Within the Boltzmann equation for a metal (on r2SCAN's electron-phonon coupling, with PBEsol's spin-orbit correction), ScHf3Si4 (Pm) is found to have a 300 K mean free path of conduction electrons of 7.2 nm, a resistivity due to electron-phonon scattering at room temperature of 35.37 micro-ohm cm, a r2SCAN resistivity of a square wire of width 8 nm at room temperature, including any spin-orbit correction of 58.9 micro-ohm cm, an electron Drude lifetime τD at room temperature from r2SCAN, with spin–orbit correction if any of 15.3 fs, a r2SCAN electrical resistivity anisotropy ratio (max/min, including any SOC correction) of 1.50 and a lowest principal value of ρe-ph at room temperature from r2SCAN with any correction for spin-orbit interaction of 30.67 micro-ohm cm.
SmCo2Ge2 (I4/mmm) was studied in phonons alone in PBEsol, at 300 K, where its 300 K mean free path of conduction electrons equals 8.7 nm.
Within phonons alone in PBEsol, at 300 K, La2Pd15Ag2 (R-3m) is found to have a 300 K mean free path of conduction electrons of 3.3 nm.
Within phonons alone in PBEsol, at 300 K, V5B6 (Cmmm) is found to have a 300 K mean free path of conduction electrons of 10.9 nm.
Within phonons alone in PBEsol, at 300 K, Sc5O5N (C2/m) is found to have a 300 K mean free path of conduction electrons of 9.1 nm.
Within phonons alone in PBEsol, at 300 K, Tb2PtAl4Si2 (I4/mmm) is found to have a 300 K mean free path of conduction electrons of 8.7 nm.
Nb2AlC MAX phase (P63/mmc) was studied in phonons alone in PBEsol, at 300 K, where its 300 K mean free path of conduction electrons equals 8.8 nm.
NdCd6 (P4/mmm) was studied in phonons alone in PBEsol, at 300 K, where its 300 K mean free path of conduction electrons equals 3.5 nm.
Sr2CuGa (R3m) was studied in phonons alone in PBEsol, at 300 K, where its 300 K mean free path of conduction electrons equals 7.5 nm.
Within the Boltzmann equation for a metal (on r2SCAN's electron-phonon coupling, with PBEsol's spin-orbit correction), Rh7Sn (Fm-3m) is found to have a 300 K mean free path of conduction electrons of 5.8 nm, a resistivity due to electron-phonon scattering at room temperature of 11.18 micro-ohm cm, a r2SCAN resistivity of a square wire of width 8 nm at room temperature, including any spin-orbit correction of 19.4 micro-ohm cm, an electron Drude lifetime τD at room temperature from r2SCAN, with spin–orbit correction if any of 10.6 fs, a r2SCAN electrical resistivity anisotropy ratio (max/min, including any SOC correction) of 1.00 and a lowest principal value of ρe-ph at room temperature from r2SCAN with any correction for spin-orbit interaction of 11.18 micro-ohm cm.
ZrNb2C3 (P-3m1) was studied in phonons alone in PBEsol, at 300 K, where its 300 K mean free path of conduction electrons equals 5.2 nm.
Within phonons alone in PBEsol, at 300 K, Lu2CoGe6 (C2/m) is found to have a 300 K mean free path of conduction electrons of 5.0 nm.